Calculated properties

SmNi4Sn (space group Cmmm, orthorhombic)
functional: DFT-r2SCAN
remark: 4f moments left out
net magnetization: 0.00 μB per atom

LiAcRh4 (space group P-6m2, hexagonal)
functional: DFT-r2SCAN
net magnetization: 0.00 μB per atom